{"compound": "Cs₂NpO₄", "space_group": "I4/mmm", "method": "r²SCAN+U", "bulk modulus B_0 [GPa]": 45}
{"compound": "Pt₁₅TcSe₁₆", "space_group": "Fmmm", "method": "r2SCAN meta-GGA", "theoretical density [g/cm³]": 10.22, "energy relative to competing phases [meV/atom]": 85, "cohesive energy [eV atom⁻¹]": 4.45}